| Compound | Symmetry | Case | Theory | Remark | Result |
|---|---|---|---|---|---|
| cubic Al₃Sc intermetallic | Pm3̄m | freestanding 0.71-nm-thick (111)-oriented thin film, 3-atomic-layer slab, ordered H adsorption on the top side at a coverage of 3.5 × 10¹⁴ atoms/cm², conduction along [101̄] at 300 K | r2SCAN meta-GGA | not checked against measurements | ballistic conductance per unit width 3.23 G₀/nm; ballistic Landauer conductance per cross-sectional area G/A 0.354 ×10¹⁵ S/m²; Sharvin conductance per unit area relative to the bulk value 0.620; conductivity ratio σ/σ_bulk assuming equal, constant relaxation times 0.329 |
| cubic Mo | Im3̄m | freestanding 1.73-nm-thick (100)-oriented thin film, 11-atomic-layer film with current flowing along [011] at 300 K | PBEsol + non-self-consistent spin-orbit coupling on rescaled r²SCAN geometries | not checked against measurements | ballistic conductance per unit width 19.3 G₀/nm; ballistic Landauer conductance per cross-sectional area G/A 0.871 ×10¹⁵ S/m²; Sharvin conductance per unit area relative to the bulk value 0.712; conductivity ratio σ/σ_bulk assuming equal, constant relaxation times 0.392 |
| cubic IrAl intermetallic | Pm3̄m | freestanding 1.06-nm-thick (110)-oriented thin film, 5-atomic-layer slab, ordered F adsorption on the top side at a coverage of 7.9 × 10¹⁴ atoms/cm², conduction along [11̄0] at 300 K | r2SCAN meta-GGA | not checked against measurements | ballistic conductance per width G/W at -0.2 eV relative to the Fermi level 5.44 G₀/nm; ballistic conductance per width G/W at -0.1 eV relative to the Fermi level 5.21 G₀/nm; ballistic conductance per width G/W at +0.1 eV relative to the Fermi level 4.66 G₀/nm; ballistic conductance per width G/W at +0.2 eV relative to the Fermi level 4.20 G₀/nm |
| orthorhombic nickel silicide (NiSi) | Pnma | freestanding 0.77-nm-thick (100)-oriented thin film, 12 atomic layers, Si termination top and bottom, bulk-truncated d12(Si–Ni) = 0.87 Å, ordered N adatoms (5.4 nm⁻²) on the top face only, 300 K, I ∥ [001] | r2SCAN meta-GGA | not checked against measurements; partly reconstructed from the ideal cut | ballistic conductance per width G/W at -0.2 eV relative to the Fermi level 2.12 G₀/nm; ballistic conductance per width G/W at -0.1 eV relative to the Fermi level 1.99 G₀/nm; ballistic conductance per width G/W at +0.1 eV relative to the Fermi level 2.97 G₀/nm; ballistic conductance per width G/W at +0.2 eV relative to the Fermi level 3.55 G₀/nm |
| cubic Cu | Fm3̄m | freestanding 1.45-nm-thick (111)-oriented thin film, 7-atomic-layer film with current flowing along [101̄] at 300 K | PBEsol on rescaled r²SCAN geometries | not checked against measurements | ballistic conductance per width G/W at -0.2 eV relative to the Fermi level 21.8 G₀/nm; ballistic conductance per width G/W at -0.1 eV relative to the Fermi level 22.4 G₀/nm; ballistic conductance per width G/W at +0.1 eV relative to the Fermi level 22.9 G₀/nm; ballistic conductance per width G/W at +0.2 eV relative to the Fermi level 22.7 G₀/nm |
| MoP | P-6m2 | free-standing 0.8 nm thick (0001) film, 5 atomic layers, both faces Mo-terminated, with 5.5 N atoms/nm² adsorbed in an ordered layer on the top face, 300 K, current along [11-20] | PBEsol on rescaled r²SCAN geometries | not checked against measurements | ballistic conductance per width G/W at -0.2 eV relative to the Fermi level 5.33 G₀/nm; ballistic conductance per width G/W at -0.1 eV relative to the Fermi level 4.69 G₀/nm; ballistic conductance per width G/W at +0.1 eV relative to the Fermi level 4.26 G₀/nm; ballistic conductance per width G/W at +0.2 eV relative to the Fermi level 4.26 G₀/nm |
| cubic RuAl intermetallic | Pm3̄m | freestanding 3.13-nm-thick (100)-oriented thin film, 21 atomic layers, Al-terminated on both sides, T = 300 K, transport along [010] | PBEsol + non-self-consistent spin-orbit coupling on rescaled r²SCAN geometries | not checked against measurements | ballistic conductance per width G/W at -0.2 eV relative to the Fermi level 52.0 G₀/nm; ballistic conductance per width G/W at -0.1 eV relative to the Fermi level 48.8 G₀/nm; ballistic conductance per width G/W at +0.1 eV relative to the Fermi level 39.6 G₀/nm; ballistic conductance per width G/W at +0.2 eV relative to the Fermi level 35.3 G₀/nm |
| hexagonal Co | P6₃/mmc | freestanding 2.97-nm-thick (0001)-oriented thin film, 15-atomic-layer film with current flowing along [112̄0] at 300 K | DFT (PBEsol) | not checked against measurements | ballistic conductance per width G/W at -0.2 eV relative to the Fermi level 41.3 G₀/nm; ballistic conductance per width G/W at -0.1 eV relative to the Fermi level 42.2 G₀/nm; ballistic conductance per width G/W at +0.1 eV relative to the Fermi level 44.5 G₀/nm; ballistic conductance per width G/W at +0.2 eV relative to the Fermi level 46.8 G₀/nm |
| cubic Ir | Fm3̄m | freestanding 1.78-nm-thick (111)-oriented thin film, 8-atomic-layer slab, ordered F adsorption on the top side at a coverage of 7.8 × 10¹⁴ atoms/cm², conduction along [12̄1] at 300 K | PBEsol + non-self-consistent spin-orbit coupling on rescaled r²SCAN geometries | not checked against measurements | ballistic conductance per unit width 32.4 G₀/nm; ballistic Landauer conductance per cross-sectional area G/A 1.42 ×10¹⁵ S/m²; Sharvin conductance per unit area relative to the bulk value 0.739; conductivity ratio σ/σ_bulk assuming equal, constant relaxation times 0.559; ballistic conductance ratio G/G_clean (same crystallographic direction) 0.892 |
| CoSi2 | Fm-3m | free-standing 1.84 nm thick (111) film, 18 atomic layers, both faces Si-terminated and cut 0.77 Å above the next Co layer, with 8.2 F atoms/nm² adsorbed in an ordered layer on the top face, 300 K, current along [10-1] | RPBE on rescaled r²SCAN geometries | not checked against measurements; partly reconstructed from the ideal cut | ballistic conductance per unit width 16.9 G₀/nm; ballistic Landauer conductance per cross-sectional area G/A 0.703 ×10¹⁵ S/m²; Sharvin conductance per unit area relative to the bulk value 0.898; conductivity ratio σ/σ_bulk assuming equal, constant relaxation times 0.759; ballistic conductance ratio G/G_clean (same crystallographic direction) 0.883 |
| orthorhombic titanium silicide (TiSi₂) | Fddd | freestanding 1.07-nm-thick (001)-oriented thin film, a < b < c setting, 5 atomic layers thick, ordered H adlayer on the top surface at 5.1 atoms/nm², T = 300 K, transport along [100] | r2SCAN meta-GGA | not checked against measurements | ballistic conductance per unit width 5.54 G₀/nm; ballistic Landauer conductance per cross-sectional area G/A 0.403 ×10¹⁵ S/m²; Sharvin conductance per unit area relative to the bulk value 0.602; conductivity ratio σ/σ_bulk assuming equal, constant relaxation times 0.394 |
| hexagonal tungsten carbide (WC) | P6̄m2 | freestanding 4.12-nm-thick (0001)-oriented thin film, 29 atomic layers, W-terminated on both sides, T = 300 K, transport along [112̄0] | PBEsol on rescaled r²SCAN geometries | not checked against measurements | ballistic conductance per unit width 17.8 G₀/nm; ballistic Landauer conductance per cross-sectional area G/A 0.336 ×10¹⁵ S/m²; Sharvin conductance per unit area relative to the bulk value 1.11; conductivity ratio σ/σ_bulk assuming equal, constant relaxation times 1.09 |
| cubic PtAl intermetallic | P2₁3 | freestanding 0.69-nm-thick (110)-oriented thin film, 12 atomic layers thick, Al outermost and Al/Pt second on each side, 0.65 Å apart before relaxation, current in the [11̄0] direction at 300 K | PBEsol on rescaled r²SCAN geometries | not checked against measurements | ballistic conductance per unit width 4.98 G₀/nm; ballistic Landauer conductance per cross-sectional area G/A 0.560 ×10¹⁵ S/m²; Sharvin conductance per unit area relative to the bulk value 2.77; conductivity ratio σ/σ_bulk assuming equal, constant relaxation times 1.96 |
| cubic W | Im3̄m | freestanding 0.67-nm-thick (110)-oriented thin film, 3-atomic-layer slab, ordered O adsorption on the top side at a coverage of 7 × 10¹⁴ atoms/cm², conduction along [001] at 300 K | r2SCAN meta-GGA | not checked against measurements | ballistic conductance per unit width 7.78 G₀/nm; ballistic Landauer conductance per cross-sectional area G/A 0.896 ×10¹⁵ S/m²; Sharvin conductance per unit area relative to the bulk value 1.02; conductivity ratio σ/σ_bulk assuming equal, constant relaxation times 0.629; ballistic conductance ratio G/G_clean (same crystallographic direction) 0.705 |
| cubic Au | Fm3̄m | freestanding 0.24-nm-thick (111)-oriented thin film, 1 monolayer, 300 K, transport along [101̄] | PBEsol + non-self-consistent spin-orbit coupling on rescaled r²SCAN geometries | not checked against measurements | ballistic conductance per width G/W at -0.2 eV relative to the Fermi level 3.02 G₀/nm; ballistic conductance per width G/W at -0.1 eV relative to the Fermi level 3.15 G₀/nm; ballistic conductance per width G/W at +0.1 eV relative to the Fermi level 3.23 G₀/nm; ballistic conductance per width G/W at +0.2 eV relative to the Fermi level 3.27 G₀/nm |
| hexagonal Os | P6₃/mmc | freestanding 0.43-nm-thick (0001)-oriented thin film, 2-atomic-layer film with current flowing along [112̄0] at 300 K | PBEsol + non-self-consistent spin-orbit coupling on rescaled r²SCAN geometries | not checked against measurements | ballistic conductance per unit width 8.60 G₀/nm; ballistic Landauer conductance per cross-sectional area G/A 1.55 ×10¹⁵ S/m²; Sharvin conductance per unit area relative to the bulk value 1.37; conductivity ratio σ/σ_bulk assuming equal, constant relaxation times 1.07 |
| cubic NiAl intermetallic | Pm3̄m | freestanding 0.41-nm-thick (111)-oriented thin film, 5 atomic layers, Al-terminated on both sides, T = 300 K, transport along [101̄] | r2SCAN meta-GGA | not checked against measurements | ballistic conductance per unit width 4.71 G₀/nm; ballistic Landauer conductance per cross-sectional area G/A 0.883 ×10¹⁵ S/m²; Sharvin conductance per unit area relative to the bulk value 0.859; conductivity ratio σ/σ_bulk assuming equal, constant relaxation times 0.879 |
| MoSi2 | I4/mmm | free-standing 0.68 nm thick (110) film, 3 atomic layers, with 5.6 H atoms/nm² adsorbed in an ordered layer on the top face, 300 K, current along [1-1-1] | r2SCAN meta-GGA | not checked against measurements | ballistic conductance per width G/W at -0.2 eV relative to the Fermi level 6.01 G₀/nm; ballistic conductance per width G/W at -0.1 eV relative to the Fermi level 3.92 G₀/nm; ballistic conductance per width G/W at +0.1 eV relative to the Fermi level 3.74 G₀/nm; ballistic conductance per width G/W at +0.2 eV relative to the Fermi level 4.73 G₀/nm |
| Ta | Im-3m | free-standing 2.34 nm thick (110) film, 10 atomic layers, 300 K, current along [001] | PBEsol + non-self-consistent spin-orbit coupling on rescaled r²SCAN geometries | not checked against measurements | ballistic conductance per width G/W at -0.2 eV relative to the Fermi level 55.4 G₀/nm; ballistic conductance per width G/W at -0.1 eV relative to the Fermi level 53.4 G₀/nm; ballistic conductance per width G/W at +0.1 eV relative to the Fermi level 47.1 G₀/nm; ballistic conductance per width G/W at +0.2 eV relative to the Fermi level 44.0 G₀/nm |
| cubic Rh | Fm3̄m | freestanding 1.33-nm-thick (100)-oriented thin film, 7-atomic-layer film with current flowing along [011] at 300 K | RPBE on rescaled r²SCAN geometries | not checked against measurements | ballistic conductance per unit width 29.4 G₀/nm; ballistic Landauer conductance per cross-sectional area G/A 1.69 ×10¹⁵ S/m²; Sharvin conductance per unit area relative to the bulk value 0.747; conductivity ratio σ/σ_bulk assuming equal, constant relaxation times 0.594 |
| CoAl | Pm-3m | free-standing 1.22 nm thick (111) film, 15 atomic layers, both faces Al-terminated, 300 K, current along [10-1] | DFT (PBEsol) | not checked against measurements | ballistic conductance per width G/W at -0.2 eV relative to the Fermi level 9.86 G₀/nm; ballistic conductance per width G/W at -0.1 eV relative to the Fermi level 9.82 G₀/nm; ballistic conductance per width G/W at +0.1 eV relative to the Fermi level 7.53 G₀/nm; ballistic conductance per width G/W at +0.2 eV relative to the Fermi level 7.16 G₀/nm |
| cubic Nb | Im3̄m | freestanding 2.99-nm-thick (100)-oriented thin film, 18-atomic-layer film with current flowing along [011] at 300 K | RPBE on rescaled r²SCAN geometries | not checked against measurements | ballistic conductance per width G/W at -0.2 eV relative to the Fermi level 58.8 G₀/nm; ballistic conductance per width G/W at -0.1 eV relative to the Fermi level 54.3 G₀/nm; ballistic conductance per width G/W at +0.1 eV relative to the Fermi level 46.8 G₀/nm; ballistic conductance per width G/W at +0.2 eV relative to the Fermi level 39.4 G₀/nm |
| hexagonal tantalum nitride (TaN) | P6̄m2 | freestanding 1.17-nm-thick (112̄0)-oriented thin film, 8-atomic-layer film with current flowing along [11̄00] at 300 K | RPBE on rescaled r²SCAN geometries | not checked against measurements; functionals differ widely on its moments | ballistic conductance per unit width 2.37 G₀/nm; ballistic Landauer conductance per cross-sectional area G/A 0.155 ×10¹⁵ S/m²; Sharvin conductance per unit area relative to the bulk value 3.75; conductivity ratio σ/σ_bulk assuming equal, constant relaxation times 1.79; majority-spin ballistic conductance fraction G_maj/(G_maj + G_min) 57 % |
| TiAl | P4/mmm | free-standing 3.05 nm thick (001) film, indices of the four-atom cell, 15 atomic layers, both faces Al-terminated, 300 K, current along [100] | PBEsol on rescaled r²SCAN geometries | not checked against measurements | ballistic conductance per width G/W at -0.2 eV relative to the Fermi level 30.9 G₀/nm; ballistic conductance per width G/W at -0.1 eV relative to the Fermi level 31.0 G₀/nm; ballistic conductance per width G/W at +0.1 eV relative to the Fermi level 26.6 G₀/nm; ballistic conductance per width G/W at +0.2 eV relative to the Fermi level 24.3 G₀/nm |